DFT results

ferroelectric orthorhombic (Pca2_1) Hf0.5Zr0.5O2(111) sandwiched between short-circuited Pt(111) electrodes (6 cation planes thick, ordered alloy, fcc Pt strained to fit the film, abrupt single-domain model, polarization counted from cubic fluorite, with 1/2 H added for each outermost cation at its top interface, polarized toward the top interface) was studied in LDA on r2SCAN+rVV10 geometries (remark: not checked against measurements; an electrode reconstructed; an electrode reconstructed in the reference capacitor; includes any change in the interface's reconstruction), where its uncorrected E_add(H) relative to the stoichiometric interface and H2 at 0 K equals -0.42 eV per H added.
Within RPBE on r2SCAN+rVV10 geometries, a zero-bias junction of FE ZrO2(001) (Pca2_1) with Ti-terminated TiN(111) on both sides (8 cation planes thick, rock-salt TiN strained to fit the film, abrupt single-domain model, polarization counted from cubic fluorite, with 1/2 H added for each outermost cation at its top interface, polarized away from the top interface) (remark: not checked against measurements; includes any change in the interface's reconstruction) is found to have an uncorrected E_add(H) relative to the stoichiometric interface and H2 at 0 K of -0.44 eV per H added.